Calculated properties

At the PET-OMat-S (machine-learned potential) level, orthorhombic Rb2AuBi in Cmcm, orthorhombic shows a Hill shear modulus of 6.27 GPa, a Young's modulus E in the Hill approximation of 16.44 GPa, a νH of 0.310, a polycrystalline longitudinal sound velocity of 1.989 km/s, a transverse acoustic velocity vT in polycrystalline form of 1.043 km/s and a Debye temperature from elastic constants of 100.3 K.